Simulation summary

Q: What does rev-vdW-DF2 give for an ordered monolayer of the carboxylic acid C12H24O3 (R-COOH → RCOO* + H*, R = 11-hydroxyundecyl, H* on a surface anion) on TiO2 (anatase, (101) surface, no adsorbates) (3.45 molecules per nm², 2 per cell) (remark: this kind of calculation missed its lab check; such changes were mostly too negative)?
A: The coating-induced work function change Δφ from the vacuum level shift under flat-band conditions is -2.17 eV.

Q: What does rev-vdW-DF2 give for an ordered monolayer of the alkyne C8H6 (Ge-H* + R-C≡CH → Ge-CH=CHR*, R = phenyl) on H–Ge(111) (one H on each surface Ge) (4.81 molecules per nm², 2 per cell) (remark: this kind of calculation missed its lab check; such changes were mostly too negative)?
A: The coating-induced work function change Δφ from the vacuum level shift under flat-band conditions is -1.00 eV.

Q: What does rev-vdW-DF2 give for an ordered monolayer of the carboxylic acid C7H5F9O2 (R-COOH → RCOO* + ½ H2, R = 1H,1H,2H,2H-perfluorohexyl) on clean Ni(111) (2.75 molecules per nm², 1 per cell) (remark: this kind of calculation missed its lab check; such changes were mostly too negative)?
A: The ΔΦ is -0.51 eV.

Task: estimate the BEEF-vdW on rev-vdW-DF2 geometries result for an ordered monolayer of the alkyne C8H6 (R-C≡CH → RCC* + ½ H2, R = phenyl) on clean Rh(111) (4.02 molecules per nm², 2 per cell) (remark: this kind of calculation missed its lab check; such changes were mostly too negative).
Answer: ΔΦ -1.29 eV

Q: What does optB88-vdW on rev-vdW-DF2 geometries give for an ordered monolayer of the phosphonic acid C7H9O3P (R-PO(OH)2 → RPO3H* + ½ H2, R = benzyl) on clean Ir(111) (3.93 molecules per nm², 2 per cell) (remark: this kind of calculation missed its lab check; such changes were mostly too negative; noisy by about 0.05 eV)?
A: The ΔΦ is -2.22 eV.

Q: What does BEEF-vdW on rev-vdW-DF2 geometries give for an ordered monolayer of the carboxylic acid C12H22O2 (R-COOH → RCOO* + ½ H2, R = undec-10-enyl) on unfunctionalized NiAl(110) (3.46 molecules per nm², 2 per cell) (remark: this kind of calculation missed its lab check; such changes were mostly too negative)?
A: The ΔΦ is -1.30 eV.

Q: What does BEEF-vdW on rev-vdW-DF2 geometries give for an ordered monolayer of the amine C6H7N (R-NH2 → RNH2*, R = phenyl) on clean monoclinic ZrO2(-111) (2.25 molecules per nm², 1 per cell) (remark: this kind of calculation missed its lab check; such changes were mostly too negative)?
A: The coating-induced work function change Δφ from the vacuum level shift under flat-band conditions is -1.12 eV.

Q: What does rev-vdW-DF2 give for an ordered monolayer of the alcohol C10H5F17O (R-OH → RO* + H*, R = 1H,1H,2H,2H-perfluorodecyl, H* on a surface anion) on bare rutile SnO2(110) (1.86 molecules per nm², 2 per cell) (remark: this kind of calculation missed its lab check; sensitive to the slab's thickness; such changes were mostly too negative)?
A: The coating-induced work function change Δφ from the vacuum level shift under flat-band conditions is -0.97 eV.